the reaction cyclo[CH(O)CHCHCHCHCH]* → C6H6* + O* on Ru(10-15) | rev-vdW-DF2 (remark: this method missed its lab check) | forward activation barrier from the adsorbed reactant: 0.53 eV
ruthenium substituted for silicon at the (110) twin boundary in MnP-structured NiSi, 1.47 solutes per nm² of boundary | LAK + Landauer transport (remark: the same calculation in r2SCAN missed its lab check on pure metals' clean boundaries; may not be converged) | solute-induced increase in specific grain boundary resistance: 0.47 fΩ m² | specific resistance: 1.66 fΩ m² | average electron reflection coefficient: 49.8 % | area-normalized Landauer conductance: 0.3006 ×10¹⁵ S/m²
3C-SiC (F-43m) with In on 3.12% of the C sites (1.5×10²¹ cm⁻³), periodic array of neutral dopants, at the undoped r2SCAN lattice, no spin-orbit coupling | r2SCAN meta-GGA (remark: not checked against measurements) | calculated mean energy of the second-lowest minority-spin impurity band in the gap (above the valence band edge): 1.90 eV | calculated bottom of the second-lowest minority-spin impurity band in the gap (above the valence band edge): 1.77 eV | calculated top of the second-lowest minority-spin impurity band in the gap (above the valence band edge): 2.13 eV | filling of the second-lowest minority-spin impurity band in the gap: 51 % | share on In of the second-lowest minority-spin impurity band in the gap: 31 % | weight of the second-lowest minority-spin in-gap impurity band on the atoms neighboring In: 25 %
unsupported (001) nanosheet comprising 12 cationic layers of orthorhombic Pca21-ZrO2, uncapped clean surfaces, c-axis polar, sides named for the polarization inherited from the bulk on cutting | r2SCAN on r2SCAN+rVV10 geometries (remark: not checked against measurements; the film left that phase as it relaxed, and what it became depends on the search) | slab energy in excess of the bulk crystal divided by the total area of both surfaces: 1.733 J m⁻² | relative energy with the bulk monoclinic (P21/c) phase set to zero: 290.6 meV per cation | E_vac(P+ face) − E_vac(P− face): -0.01 eV
amorphous InGaZnO4, reaction Ga-O + HF → Ga-F + H-O of one molecule with one Ga-O bond, at one 1.9 Å bond picked as typical, with the attacked Ga bonded to 5 O, and the leaving O to 1 Ga and 3 In at angles of 95°, 97° and 134° to the bond, in the product | r2SCAN+rVV10 (remark: a learned potential made the glass; other bonds change too; the molecule falls apart with no barrier; the attacked bond doesn't fully break) | Bader charge on the attacked Ga atom: 1.98 e | leaving O Bader charge: -1.34 e | Bader effective charge of the F atom originating from the molecule: -0.82 e | Bader charge on the transferred H atom: 0.64 e
sublimation 1/2 Ga2(C3H7S)6(s) → GaC9H21S3(g) (C3H7S has SMILES CC(C)[S-]), molecular crystal, space group P-1, 1 formula unit per primitive cell, hypothetical packing copied from the Al analogue, an ordered model of a disordered crystal | PBE0-D4//rev-vdW-DF2 (remark: the same calculation in rev-vdW-DF2 missed its lab check on differences between like compounds) | E_sub (no ZPE or thermal corrections): 142.5 kJ mol⁻¹ | molar enthalpy of sublimation at T = 298 K, taken as the electronic sublimation energy minus 2RT: 137.5 kJ mol⁻¹
the reaction Mo((CH3)3CN)2* → Mo((CH3)3CN)* + (CH3)3CN* on Mo(111) | harmonic transition-state theory on rev-vdW-DF2 (remark: this method missed its lab check on barriers) | base-10 logarithm of the forward reaction rate constant in s⁻¹ at 200 °C: 0.0 | base-10 logarithm of the forward reaction rate constant in s⁻¹ at 300 °C: 2.2 | base-10 logarithm of the forward reaction rate constant in s⁻¹ at 400 °C: 3.8 | log10(k_rev/s⁻¹) at 300 °C, per site at unit coverages: 7.5
Ga-doped m-ZrO2 (P21/c), 6.25 cat% Ga, with 1.56% compensating O vacancies, in-plane lattice fixed to the polar phase's (111) plane at +1% biaxial strain, most stable orientation of this phase, one Zr30Ga2O63 special quasirandom structure | r2SCAN+rVV10 | average Bader charge per Ga atom: 1.99 e | average Bader charge per Zr atom: 2.68 e | average Bader charge per O atom: -1.34 e
a free-standing (101) film of 8 cation layers cut from polar orthorhombic (Pca21) HfO2, polar axis c, with 4 H2O taken up on each face per 36 Å² cell | PBEsol on r2SCAN+rVV10 geometries (remark: not checked against measurements; includes the effect of the field from its faces' net charge; it may have no barrier to the lower form; only metastable) | slab energy in excess of the bulk crystal and free H2O at 0 K, divided by the total area of both surfaces: -0.390 J m⁻² | relative energy ΔE taking the bulk m-phase (P21/c) and isolated H2O at 0 K as zero: -50.7 meV per cation
wurtzite aluminum nitride (P63mc), In replacing Al, neutral defects, 1 × 10²⁰ cm⁻³, 300 K, RTA | HSE06 (partly with r2SCAN force constants) + T-matrix and Boltzmann transport (remark: the same calculation in r2SCAN missed its lab check) | cut-off frequency below which phonon modes account for 50% of the lattice heat conduction: 6.4 THz | mean free path below which phonons carry 50% of the heat: 66 nm
Mg-substituted anatase TiO2 with 2 Mg on the Ti sublattice and 2 vacancies on the O sublattice per 8 f.u., most stable arrangement identified, P21 cell fully relaxed at 0 GPa, ideal anatase axis convention with a ≤ b | DFT-LDA (remark: the same calculation in PBEsol on the r2SCAN+rVV10 structure missed its lab check; the anatase cell is probably only metastable; the anatase cell is partly reconstructed) | clamped-ion permittivity ε∞,a: 4.89 | ion-clamped dielectric constant along b: 4.88 | ε^∞_cc: 5.10
low quartz (silicon dioxide), S replacing O paired with Sn replacing Si, charge 0, atom: S with 1 Si at 2.08 Å and 1 Sn at 2.31 Å, part of the defect | HSE06 ΔSCF on r2SCAN geometries (remark: such values missed their lab check, which had only other elements) | S 2p core-level shift with respect to S_O in the 0 charge state: 0.28 eV